## (11-20) trigonal Ba2CdZnO2S2 surface [No. 156], 6.1 Å film
HISS results
theoretical band gap: 3.8 eV

## tetragonal K3NiO2 [No. 92], neutral Ni vacancy defect (VNi), 24-atom cell, from the pure elements
r2SCAN results
formation energy: 1.5 eV